First-principles data

PBEsol0 predicts that HgGaAlTe4 (I-4) has a computed widest gap in the density of states around E_F of 2.399 eV and a computed HOMO-LUMO energy gap ΔE_HL of 2.399 eV.
OFR2 gives a scandium dopant on a titanium site (Sc_Ti) in TiMoMn4 (F-43m) (1 out of 4) a ΔE_sub of 0.67 eV.
r²SCAN+SOC gives a (10-11) slab of barium disilicide (BaSi2) (P6/mmm) (film thickness 17.3 Å) an electronic DOS in a window of about ±0.2 eV centered on the Fermi energy of 0.338 states/eV per atom.
BEEF-vdW predicts that a phosphorus dopant on a nitrogen site (P_N) (site 3 of 3) in Ti5NbC3N3 (P3m1) (1 out of 12) (remark: doubtful: it includes the strain energy of another functional's geometry) has a ΔE_sub of 3.07 eV.
GAM gives a 2D slab of AgNCO (P21/m) (2-layer stack) an ionization potential of 7.45 eV.
r²SCAN+D3(BJ)+SOC gives a (11-20) slab of Mo2Ru4CuAl (R-3m) (film thickness 10.6 Å) an electronic DOS in a window of about ±0.2 eV centered on the Fermi energy of 0.540 states/eV per atom.
SCAN+rVV10 predicts that InGa5As5Sb (Pm) (remark: doubtful: the k-points may have missed a band edge, or a crossing of bands) has a computed HOMO-LUMO energy gap ΔE_HL of 0.053 eV.
r²SCAN+D3(BJ) gives a (010) slab of InGa4As5 (Cm) (film thickness 4.1 Å) an E_vac − E_CBM of 3.58 eV.
DFT-PBEsol predicts that a (010) slab of Sc6Au5Ag (~7 Å thick ({110} of the parent cubic lattice)) has an electronic DOS in a window of about ±0.2 eV centered on the Fermi energy of 1.063 states/eV per atom.
DFT-PBEsol predicts that YCsSe2 (R-3m) has an elastic modulus C44 of 24.63 GPa, a Hill-averaged Poisson ratio of 0.250, an aggregate compressional wave velocity V_P of 3.711 km s⁻¹, a v_t (polycrystal) of 2.143 km s⁻¹ and a Debye temperature from elastic constants of 225.0 K.
MACE-MPA-0 (machine-learned potential) gives a rhodium dopant on a cobalt site (Rh_Co) (site 2 of 2) in LaYCo4 (Pmmm) (1 out of 16) a ΔE_sub of -0.71 eV.
PBEsol+DMFT predicts that a nickel dopant on a lead site (Ni_Pb) in pyrite-type lead(IV) oxide (1 out of 8) has a long-time d-shell moment in the paramagnet (maximum over sites) of 0.038 Bohr magnetons and a largest unscreened (instantaneous) d-shell local moment of 1.210 Bohr magnetons.
DFT-PBEsol gives an aluminum dopant on a boron site (Al_B) in Mg2Rh5GaB2 (P4/mbm) (1 out of 8) an electronic DOS in a window of about ±0.4 eV centered on the Fermi energy of 0.296 states/eV per atom.
DFT-PBEsol predicts that a neutral vacancy on the platinum sublattice (V_Pt) (4-fold site) in Ca2Pt3NiSi4 (P-4m2) (calculated in a cell of 30 atoms) has an electronic DOS in a window of about ±0.4 eV centered on the Fermi energy of 0.463 states/eV per atom.
PBEsol+DMFT gives a (100) slab of Ta6Nb (C2/m) (film thickness 10.3 Å) a long-time d-shell moment in the paramagnet (maximum over sites) of 0.039 Bohr magnetons, a largest unscreened (instantaneous) d-shell local moment of 1.713 Bohr magnetons and a quasiparticle mass enhancement factor m*/m_b of 1.010.
DFT-PBEsol gives a titanium dopant on an indium site (Ti_In) in copper indium telluride (CuInTe2) (I-42d) (1 out of 10) a total magnetization of the cell of 0.999 Bohr magnetons and a highest spin magnetic moment among all atomic sites of 0.795 Bohr magnetons.